Within BLYP, cubic ZnCdIn4O8 (F-43m, #216) (remark: doubtful: it includes the strain energy of another functional's geometry) is found to have an E_mix (ref. CdIn2O4 and ZnIn2O4, both Fd-3m) of 9.575 meV atom⁻¹.